First-principles data

cubic AlGa₇Sb₈ (space group F-43m), Ga-site vanadium, site 24g at 0.0 0.25 0.25 by HSE06 hybrid DFT => emission width at 300 K (hole capture at charge -1) 0.19 eV